Simulation summary

Task: estimate the DFT-r2SCAN result for Ta<sub>2</sub>MgO<sub>6</sub> (C2/m).
Answer: Ta-site bond length averaged over the 5 nearest neighbours 1.960 Å